Calculations on Mg_Si at a Lomer edge dislocation in Si (space group Fd-3m) (Burgers vector 1/2⟨110⟩, line along ⟨110⟩, glide plane (001), core structure: 5/7 ring, one defect per 15.4 Å of line) with DFT (r2SCAN) (remark: this method missed its lab check; the crystal between the cell's cores is strongly sheared) yield a binding energy to the dislocation (positive if they attract, Fermi level 0.21 eV above the valence band) of 1.88 eV and a binding energy to the dislocation (positive if they attract, Fermi level 0.54 eV above the valence band) of 2.03 eV.
With DFT (r2SCAN), we obtain for an O vacancy in a stack of amorphous Al2O3 sandwiched between W(110) electrodes, with an excess of 6.2 O per nm² (in amorphous Al2O3, 3.8 Å from the outermost electrode layer at interface 1, site with 3 Al nearest neighbours, areal density 8.8×10¹³ cm⁻²) (remark: one site in one model; only metastable here; unstable Bader basins) a number of Bader electrons that the electrode gains from the defect of 0.87.